Formula & Space group & System & Theory & Result \\
\hline
TiAu₃Zn₂ & P4/mmm, #123 & (110)-oriented surface, 10.8 Å thin film & WC & DOS within ~0.2 eV of EF 0.552 states/eV per atom; highest spin magnetic moment among all atomic sites 1.187 μ_B \\
V₁₃Pd₃ & Amm2, #38 & - & rev-vdW-DF2 & DOS within ~0.4 eV of EF 1.064 states/eV per atom \\
TiAu₄ & C2/m, #12 & As atom occupying an Au lattice site (As_Au), 1 out of 24 & HSE06 hybrid DFT & ΔE_sub 1.02 eV \\
VMoN2 & P-6m2 & (11-20) surface, 8.4 Å film & DFT (PBEsol) & DOS within ~0.2 eV of EF 0.440 states/eV per atom \\